First-principles data

Within r2SCAN (CP2K, on a learned potential's structure, f shell: True), the S-doped Cu Σ17(410) grain boundary (spacious substitutional site) is found to have a specific resistance of 0.753 fΩ m².
Within r2SCAN (CP2K, on a learned potential's structure, mesh ang: 28, transmission mesh ang: 130), a (101̄3) grain boundary in Ru with O substituted at the large-volume site is found to have a specific resistance of 0.686 fΩ m².